At the r2SCAN+rVV10 shifted to the HSE06 gap level, monoclinic C₁₃H₁₄Cl₂N₂Pb in #11 shows a refractive index in the long-wavelength limit of 1.83, a high-frequency dielectric constant of 3.33, a real refractive index (589 nm) of 1.87, a long-wavelength birefringence of 0.153, a birefringence Δn at 589 nm of 0.167 and an Abbe no. of 25.
According to r²SCAN, monoclinic SrCuIn in #12 (remark: metallic, and in good metals electrons carry most of the heat) has a κ_e (Wiedemann–Franz, 300 K) of 22 W/(m K), a Pugh's ductility index (B/G) of 2.33, a speed of sound (longitudinal) of 3.21 km/s, a transverse acoustic velocity of 1.68 km/s, an average sound velocity of 1.87 km/s, a θ_D of 188 K and a κ_L,min of 0.42 W/(m K).
At the r²SCAN level, Zr3Rh2Ir in Cmmm shows a formation energy of -0.83 eV per atom.
According to r2SCAN shifted to the HSE06 gap, monoclinic Na₂NpMoO₆ in #14 has a calculated energy difference ΔE (absorption onset minus band gap) of 0.03 eV, a photon energy at which the direct absorption coefficient reaches 10 μm⁻¹ of 1.88 eV, a direct absorption coefficient at 589 nm of 28 per μm and a η_max of an ideal 0.5 μm thick solar cell (direct transitions only) of 27.5 %.